Computed values

[PBEsol] amorphous-phase Al3Zr, liquid-quenched (remark: a learned potential made the glass): shortest distance from Zr to the nearest Zr = 3.03 Å, shortest distance from Zr to the nearest Al = 2.67 Å, shortest distance from Al to the nearest Al = 2.48 Å